DFT results

1. In3P2As (I-4m2, #119), (1 0 0) face, film 8.5 angstroms in thickness: PBE+D3(BJ) ionization potential 5.07 eV
2. cinnabar cadmium telluride, (10-10) face, film 13.1 angstroms in thickness: DFT (PBEsol) ionization potential 4.57 eV; vs lab value: CdTe (F-43m): ionisation energy 5.8 eV
3. Cu2GeSe3 (copper germanium selenide) (Cc, #9), (0 1 0) face, film 17.9 angstroms in thickness: r2SCAN+rVV10 ionization potential 4.93 eV
4. MgTe3 (P-421m), (100) surface, 11.7 Å film: RPBE (remark: doubtful: the cells may differ in a second way, such as a distortion that only some of them made, so their differences needn't come from the stated change) ionization potential 5.01 eV
5. ordered Mg0.5Zn0.5O (R3m, #160), (11-20) face, film 9.8 angstroms in thickness: DFT (PBEsol) ionization potential 5.32 eV
6. SnGeO4 (P21/c), (010) surface, 9.4 Å film: r2SCAN meta-GGA ionization potential 8.44 eV
7. Ga4AlAs5 (R3m), (11-20) surface, 4.1 Å film: optB88-vdW ionization potential 5.29 eV
8. Rb2PdC2 (P-3m1, #164), (11-20) face, film 10.7 angstroms in thickness: DFT (PBEsol) ionization potential 2.45 eV
9. ordered LiCl0.75Br0.25 (R-3m, #166), (11-20) face, film 9.3 angstroms in thickness: DFT (PBE) ionization potential 6.35 eV
10. SnGe (F-43m), (110) surface, 10.8 Å film, hydrogen-capped: vdW-DF-cx ionization potential 4.49 eV
11. In2PAs (I-42d), (110) surface, 6.3 Å film: DFT (PBEsol) ionization potential 5.05 eV
12. CdCl2-type nickel dichloride, two-dimensional (2D) nanosheet, 1L: rev-vdW-DF2 ionization potential 6.65 eV
13. MnSbS2Br (C2/m), (010) surface, 3.8 Å film: DFT (PBE) ionization potential 5.37 eV
14. CdHgZn2S4 (Cm), (010) surface, 7.9 Å film: HSE06@PBE ionization potential 6.71 eV
15. 2H-tungsten telluride, two-dimensional (2D) nanosheet, 1L: vdW-DF2 ionization potential 5.02 eV
16. InSbSe3, two-dimensional (2D) nanosheet: DFT (PBEsol) (remark: doubtful) ionization potential 5.30 eV
17. ordered AlP0.4As0.6 (I-4m2, #119), (1 0 0) face, film 7.9 angstroms in thickness: HSE06 hybrid DFT ionization potential 5.96 eV
18. wurtzite cuprous chloride, (11-20) face, film 3.7 angstroms in thickness: DFT-LDA ionization potential 5.14 eV
19. ordered Hf0.5Zr0.5S2 (C2/m, #12), two-dimensional (2D) nanosheet, 2-layer-thick film: PBE+D3(BJ) ionization potential 6.35 eV
20. CdZnF4 (Cmmm), (100) surface, 13.9 Å film: RPBE ionization potential 8.21 eV
21. BN (boron nitride), neutral point defect Va(N) in a sheet, +1.6% in-plane biaxial strain, 32-atom supercell: DFT (PBEsol) ionization potential 3.12 eV
22. MgCd3S2Te2 (R3m, #160), (11-20) face, film 6.5 angstroms in thickness: DFT (PBEsol) ionization potential 5.59 eV
23. TlYS2 (R-3m, #166), (11-20) face, film 7.9 angstroms in thickness: HSE06@PBE ionization potential 5.21 eV
24. rock-salt BaO (Fm-3m), (110) surface, 11.7 Å film: DFT (PBE) ionization potential 2.68 eV; vs lab value: BaO (Fm-3m): ionisation energy 5 eV (photoemission threshold)